First-principles data

formula & case & functional & remark & log₁₀ of the second-order rate constant (cm³ molecule⁻¹ s⁻¹) in the infinite-pressure limit at 100 °C & log₁₀ of the second-order rate constant (cm³ molecule⁻¹ s⁻¹) in the infinite-pressure limit at 200 °C & log₁₀ of the second-order rate constant (cm³ molecule⁻¹ s⁻¹) in the infinite-pressure limit at 300 °C & log₁₀ of the second-order rate constant (cm³ molecule⁻¹ s⁻¹) in the infinite-pressure limit at 400 °C \\
\hline
gas-phase abstraction Rh(C2H4)2(acac) + Cl → Rh(CH3C(O)CHC(CH2)O)(C2H4)2 + HCl & acac: acetylacetonate & transition-state theory with Eckart tunneling on ωB97M-V//ωB97X-D3(BJ) & not checked against measurements; a lower saddle may exist; the pair may be trapped as a complex & -10.6 & -10.8 & -10.9 & -10.9 \\
the gas-phase ligand exchange ReF6 + BH3 → ReHF5 + BH2F & - & transition-state theory with Eckart tunneling on ωB97M-V//ωB97X-D3(BJ) & not checked against measurements; strong spin-orbit coupling is left out & -17.3 & -16.3 & -15.6 & -15.1 \\
gas-phase silylation reaction MoCl$_{4}$ + Si$_{2}$Cl$_{6}$ → Mo(SiCl$_{3}$)Cl$_{3}$ + SiCl$_{4}$ & - & transition-state theory with Eckart tunneling on r2SCAN-D4//ωB97X-D3(BJ) & not checked against measurements & -40.5 & -35.2 & -31.7 & -29.2 \\
oxidative addition Rh(CH$_{2}$CHCH$_{2}$)(CO)(g) + CH$_{3}$OH(g) → RhH(CH$_{2}$CHCH$_{2}$)(CH$_{3}$O)(CO)(g) & - & transition-state theory with Eckart tunneling on CCSD(T)//ωB97X-D3(BJ) & the same calculation in ωB97M-V missed its lab check on rates; may be far slower at low pressure; its basis overbinds saddles with such heavy atoms, so the barrier is probably too low & -19.8 & -18.7 & -18.0 & -17.4 \\
gas-phase conversion of Ga(CH$_{3}$)$_{2}$(NH$_{2}$) to Ga(CH$_{3}$)(NH$_{2}$)$_{2}$ via protonolysis by NH$_{3}$ with release of CH$_{4}$ & - & transition-state theory with Eckart tunneling on ωB97M-V//ωB97X-D3(BJ) & this method missed its lab check on rates & -25.8 & -23.3 & -21.5 & -20.2 \\
gas-phase protolysis Rh(C2H4)2Cp + CH3C(O)OH → Rh(CH3C(O)O)(C2H4)2 + CpH & - & transition-state theory with Eckart tunneling on r2SCAN-D4//ωB97X-D3(BJ) & the same calculation in ωB97M-V missed its lab check on rates; part of the path wasn't followed, so the barrier may be higher & -26.6 & -24.3 & -22.8 & -21.7 \\
gas-phase abstraction Rh(acac)3 + CH3 → Rh(CH3C(O)CHC(CH2)O)(acac)2 + CH4 & acac: acetylacetonate & transition-state theory with Eckart tunneling on ωB97M-V//ωB97X-D3(BJ) & not checked against measurements & -17.8 & -16.9 & -16.3 & -15.8 \\
gas-phase protolysis Si(CH3)(N(CH3)2)(NH2)2 + NH3 → Si(N(CH3)2)(NH2)3 + CH4 & - & transition-state theory with Eckart tunneling on ωB97M-V//ωB97X-D3(BJ) & this method missed its lab check on rates & -39.9 & -34.5 & -30.9 & -28.4 \\